DFT results

| crystal | system | functional | remark | result |
|---|---|---|---|---|
| amorphous SiO2 with 4.1 OH groups/nm² | C atom (in a molecule with no bond to the surface; bonded to 3 H and C; one of 2 alike) of intact adsorbed acetylacetone (enol), adsorbed at a surface density of 0.69 × 10¹⁴ per cm² | r²SCAN ΔSCF on r²SCAN+rVV10 geometries | not checked against measurements; one small patch, and a learned potential made the glass; the surface is metastable, as it has a lower form | ΔBE(C 1s) relative to the C bonded to 3 H and C in gaseous acacH, average of 2 such atoms -0.42 eV; initial-state part of the C 1s shift (relative to C bonded to 3 H and C in gaseous Hacac, a mean over 2 such atoms) 0.34 eV; final-state (screening) part of the C 1s shift (relative to C bonded to 3 H and C in gaseous Hacac, a mean over 2 such atoms) -0.76 eV |
| bare m-HfO2(001) surface | C atom (in C5HF6O2; bonded to 3 F and C; C-F 1.32 to 1.41 Å, C-C 1.56 Å) of reacted hexafluoroacetylacetone (enol) (split into C5HF6O2 (on Hf and O) and H (on O)), adsorbed at a surface density of 0.95 × 10¹⁴ per cm² | PBEsol ΔSCF on r²SCAN+rVV10 geometries | not checked against measurements; the surface is metastable, as it has a lower form; other products may be lower; less sure, as electrons probably drifted into a level that the hole pulls down | C 1s binding energy shift relative to gas-phase Hhfac (C bonded to 3 F and C, at 1.32, 1.34, 1.35 and 1.54 Å from its heavy neighbors) -1.44 eV |
| bare Rh(111) | C atom (bonded to 3 H and N, and to Rh of the surface) of intact adsorbed Ta(NMe2)5, coverage 1.01 per nm² | r²SCAN ΔSCF on r²SCAN+rVV10 geometries | not checked against measurements; at best metastable, as a reacted form is lower | C 1s BE shift (adsorbate-free surface WF added, ref. C bonded to 3 H and N in PDMAT gas) -0.32 eV |
| surface-hydroxylated anatase TiO2(001) (4.7 OH_t/nm²) | C atom (bonded to H and 2 N; C-N 1.33 to 1.34 Å) of intact adsorbed 1,2,4-triazole, adsorbed at a surface density of 0.78 × 10¹⁴ per cm² | HSE06 ΔSCF on r²SCAN+rVV10 geometries | not checked against measurements; the real surface's full reconstruction is left out | core-level C 1s binding-energy shift (relative to C bonded to H and 2 N in gaseous triazole, 1.32 and 1.36 Å from its heavy neighbours) -0.13 eV |
| bare diamond(100), with symmetric dimers (2×1) | C atom (in C8H23HfN4; bonded to 3 H and N; one of 7 alike) of reacted Hf(NMe2)4 (split into C8H23HfN4 (on C) and H (on C)), coverage 0.99 per nm² | PBEsol ΔSCF on r²SCAN+rVV10 geometries | not checked against measurements; other products may be lower | C 1s core-level shift (CLS) vs. C bonded to 3 H and N in gas-phase TDMAH, averaged over 8 such atoms 0.15 eV |
| clean α-Al2O3(0001) | C atom (in CO; bonded to O, and to Al of the surface) of the adsorbed product of the step CCTBA → CO* + C11H10Co2O5* (CCTBA dissociates at its Co-C bond), adsorbed at a surface density of 0.73 × 10¹⁴ per cm² | r²SCAN ΔSCF on r²SCAN+rVV10 geometries | not checked against measurements; the product may have lower forms; less sure, as electrons probably drifted into a level that the hole pulls down; functionals disagree widely | core-level C 1s binding-energy shift (relative to C bonded to O and Co in gaseous CCTBA, a mean over 6 such atoms) 0.14 eV; final-state (screening) part of the C 1s shift (relative to C bonded to O and Co in gaseous CCTBA, a mean over 6 such atoms) -0.88 eV |
| clean Cu(111) | C atom (in CH3; bonded to 3 H, and to 3 Cu of the surface) of the adsorbed product of the step AlMe3 → AlMe2* + Me*, adsorbed at a surface density of 1.14 × 10¹⁴ per cm² | r²SCAN ΔSCF on r²SCAN+rVV10 geometries | not checked against measurements; the product may have lower forms | ΔBE(C 1s) vs. C bonded to 3 H and Al in AlMe3(g) (adsorbate-free surface work function added) -1.00 eV; initial-state part of the C 1s shift (relative to C bonded to 3 H and Al in gaseous AlMe3, after adding the adsorbate-free surface's work function) 2.26 eV; final-state (screening) part of the C 1s shift (relative to C bonded to 3 H and Al in gaseous AlMe3, after adding the adsorbate-free surface's work function) -3.26 eV |
| AlN(10-10), with one NH2 on each top Al and one H on each top N | C atom (in C2H8AlN2; bonded to 3 H and C) of the adsorbed product of the step N-AlEt2* + N2H4 → N-AlEt(NHNH2)* + C2H6 (earlier: AlEt3 monomer binds at N-H and loses Et as C2H6), coverage 1.08 per nm² | PBEsol ΔSCF on r²SCAN+rVV10 geometries | not checked against measurements; the product may have lower forms | C 1s chemical shift ΔEb against C with 3 H and one C as neighbours in a free triethylaluminium (TEAl) molecule -1.48 eV |
| heterostructure of SiO2 on 4H-SiC with (1-100) substrate orientation | C atom (bonded to 1 O at 1.44 Å and 3 Si at 1.90 to 1.93 Å; 2.5 Å from the defect's centre; 0.1 Å into the 4H-SiC from the interface) at interstitial H (charge +1; 2.1 Å into the 4H-SiC from the interface) in a stack | PBEsol ΔSCF on HSE06 geometries | atoms' shifts narrowly missed their lab check; one small model of the interface | C 1s XPS chemical shift from the mean binding energy in the defect-free 4H-SiC interior 2.52 eV; carbon 1s chemical shift excluding final-state screening, referred to the average photoemission line inside the defect-free SiC (4H polytype) 2.30 eV; C 1s binding energy shift due to final-state effects, relative to the average inside the 4H-SiC with the defect absent 0.22 eV |
| (OH + H)/Si(100)-(2×1) (one pair per dimer, all OH on one side of the row) | C atom (in a molecule with no bond to the surface; bonded to N and 2 C; C-N 1.37 Å, C-C 1.40 to 1.41 Å) of intact adsorbed benzotriazole, adsorbed at a surface density of 0.85 × 10¹⁴ per cm² | HSE06 ΔSCF on r²SCAN+rVV10 geometries | not checked against measurements; the surface is metastable, as it has a lower form | core-level C 1s binding-energy shift (relative to C bonded to N and 2 C in gaseous benzotriazole, 1.38, 1.40 and 1.41 Å from its heavy neighbours) -0.43 eV |
| clean Ru(0001) | C atom (bonded to 2 H and 2 C, and to Ru of the surface) of intact adsorbed CpH, adsorbed at a surface density of 0.99 × 10¹⁴ per cm² | RPBE ΔSCF on r²SCAN+rVV10 geometries | not checked against measurements | core-level C 1s binding-energy shift (relative to C bonded to 2 H and 2 C in gaseous CpH, after adding the adsorbate-free surface's work function) -1.25 eV |
| hydroxylated cubic bixbyite In2O3(111) (3.4 bridging OH/nm²) | C atom (in C8H24N4Ta; bonded to 3 H and N; one of 8 alike) of the adsorbed product of the step O-H* + Ta(NMe2)5 → O-Ta(NMe2)4* + HNMe2, adsorbed at a surface density of 0.56 × 10¹⁴ per cm² | PBEsol ΔSCF on r²SCAN+rVV10 geometries | not checked against measurements; the product may have lower forms | core-level C 1s binding-energy shift relative to C bonded to 3 H and N in gaseous Ta(NMe2)5 -0.51 eV |
| bare Mo(110) | C atom (in C5H5; bonded to H and 2 C, and to 2 Mo of the surface; one of 4 alike) of the adsorbed product of the step CoCp2 → Co(C5H5)* + C5H5*, coverage 0.89 per nm² | r²SCAN ΔSCF on r²SCAN+rVV10 geometries | not checked against measurements; the product may have lower forms | shift in C 1s core ionisation energy (binding energy plus adsorbate-free surface work function) relative to carbon attached to 4 H in CH4 gas -1.94 eV; carbon 1s chemical shift (initial-state part, relative to carbon bonded to 4 H in CH4 vapour, after adding the work function of the surface without adsorbates) 2.30 eV; final-state (FS) term of the C 1s CLS (ref. C bound to 4 H in CH4 gas, adsorbate-free surface WF added) -4.24 eV |
| p(2×2)-O/Ir(111) (0.25 ML, fcc hollow) | C atom (bonded to 3 H and Si) of intact adsorbed SiMeCl3, adsorbed at a surface density of 0.98 × 10¹⁴ per cm² | r²SCAN ΔSCF on r²SCAN+rVV10 geometries | not checked against measurements; at best metastable, as a reacted form is lower | core-level C 1s binding-energy shift (relative to C bonded to 3 H and Si in gaseous SiMeCl3, after adding the adsorbate-free surface's work function) -0.84 eV; initial-state part of the C 1s shift (relative to C bonded to 3 H and Si in gaseous SiMeCl3, after adding the adsorbate-free surface's work function) 0.64 eV; final-state (screening) part of the C 1s shift (relative to C bonded to 3 H and Si in gaseous SiMeCl3, after adding the adsorbate-free surface's work function) -1.48 eV |
| hydroxyl-covered monoclinic ZrO2(-111) with a bridging OH density of 4.5 × 10¹⁴ cm⁻² | C atom (bonded to 2 H, C and Al; C-C 1.53 Å, C-Al 2.01 Å) of intact adsorbed AlEt3, adsorbed at a surface density of 0.75 × 10¹⁴ per cm² | HSE06 ΔSCF on r²SCAN+rVV10 geometries | not checked against measurements; a bond of the surface opens | XPS chemical shift of C 1s with respect to C bound to 2 H, C and Al in gaseous triethylaluminium -1.63 eV |
| hydroxylated (0001) slab of wurtzite ZnO (bridging OH: 5.6 nm⁻²) | C atom (bonded to O and 2 C) of intact adsorbed acetylacetone (enol), adsorbed at a surface density of 0.92 × 10¹⁴ per cm² | HSE06 ΔSCF on r²SCAN+rVV10 geometries | not checked against measurements; the slab has an unscreened polarization field; at best metastable, as a reacted form is lower; a bond of the surface opens; less sure, as electrons probably drifted into a level that the hole pulls down | ΔBE(C 1s) vs. C bound to O and 2 C in Hacac(g), with bonds of 1.25, 1.43 and 1.50 Å to heavy atoms -2.91 eV |
| amorphous Si3N4 with 4.3 NH2 and 4.3 NH per nm² | C atom (in a molecule with no bond to the surface; bonded to 3 H and C; one of 2 alike) of intact adsorbed iPrOH, coverage 0.86 per nm² | PBEsol ΔSCF on r²SCAN+rVV10 geometries | not checked against measurements; one small patch, and a learned potential made the glass; the surface is metastable, as it has a lower form | carbon 1s binding-energy shift relative to gas-phase (CH3)2CHOH C bonded to 3 H and C, averaged over 2 such atoms -1.54 eV |
| clean InP(110) | C atom (bonded to O and 2 C; one of 2 alike) of intact adsorbed acetylacetone (enol), adsorbed at a surface density of 0.68 × 10¹⁴ per cm² | r²SCAN ΔSCF on r²SCAN+rVV10 geometries | not checked against measurements; less sure, as electrons probably drifted into a level that the hole pulls down | core-level C 1s binding-energy shift relative to C bonded to O and 2 C in gaseous Hacac, C-O 1.25 Å, C-C 1.43 to 1.50 Å -0.98 eV; final-state (screening) part of the C 1s shift (relative to C bonded to O and 2 C in gaseous Hacac, C-O 1.25 Å, C-C 1.43 to 1.50 Å) -2.47 eV |
| clean GaAs(110) | C atom (in C6H18N3Ti; bonded to 3 H and N; one of 6 alike) of the adsorbed product of the step Ti(NMe2)4 → Ti(NMe2)3* + NMe2*, adsorbed at a surface density of 0.74 × 10¹⁴ per cm² | r²SCAN ΔSCF on r²SCAN+rVV10 geometries | not checked against measurements; the product may have lower forms | core-level C 1s binding-energy shift relative to C bonded to 3 H and N in gaseous Ti(NMe2)4, a mean over 8 such atoms 0.00 eV; initial-state part of the C 1s shift (relative to C bonded to 3 H and N in gaseous Ti(NMe2)4, a mean over 8 such atoms) 1.57 eV; final-state (screening) part of the C 1s shift (relative to C bonded to 3 H and N in gaseous Ti(NMe2)4, a mean over 8 such atoms) -1.57 eV |
| clean GaN(10-10) | C atom (in C5HF6O2; bonded to 3 F and C; C-F 1.34 to 1.35 Å, C-C 1.56 Å) of reacted hexafluoroacetylacetone (enol) (split into C5HF6O2 (on Ga and N) and H (on N)), adsorbed at a surface density of 1.01 × 10¹⁴ per cm² | PBEsol ΔSCF on r²SCAN+rVV10 geometries | not checked against measurements; other products may be lower | C 1s binding energy shift relative to gas-phase Hhfac (C bonded to 3 F and C, at 1.32, 1.34, 1.35 and 1.54 Å from its heavy neighbors) -2.20 eV |
| bare TiN(100) | C atom (in C9H24N3Zr; bonded to 3 H and N; one of 3 alike) of the adsorbed product of the step Zr(NEtMe)4 → Zr(NEtMe)3* + NEtMe*, coverage 0.86 per nm² | r²SCAN ΔSCF on r²SCAN+rVV10 geometries | not checked against measurements; the product may have lower forms; the hole is probably overscreened in this small cell | core-level C 1s binding-energy shift (relative to C bonded to 3 H and N in gaseous Zr(NEtMe)4, a mean over 4 such atoms, after adding the adsorbate-free surface's work function) -1.36 eV; final-state (screening) part of the C 1s shift (relative to C bonded to 3 H and N in gaseous Zr(NEtMe)4, a mean over 4 such atoms, after adding the adsorbate-free surface's work function) -1.86 eV |
| clean NiSi(010) (Pnma setting, b the shortest axis) | C atom (bonded to H and 2 C, and to Si of the surface; one of 3 alike) of intact adsorbed aniline, adsorbed at a surface density of 0.89 × 10¹⁴ per cm² | r²SCAN ΔSCF on r²SCAN+rVV10 geometries | not checked against measurements; the thin slab distorts; the surface is metastable, as it has a lower form | core-level C 1s binding-energy shift (relative to C bonded to H and 2 C in gaseous aniline, a mean over 3 such atoms, after adding the adsorbate-free surface's work function) -0.40 eV; initial-state part of the C 1s shift (relative to C bonded to H and 2 C in gaseous aniline, a mean over 3 such atoms, after adding the adsorbate-free surface's work function) 1.91 eV; final-state (screening) part of the C 1s shift (relative to C bonded to H and 2 C in gaseous aniline, a mean over 3 such atoms, after adding the adsorbate-free surface's work function) -2.31 eV |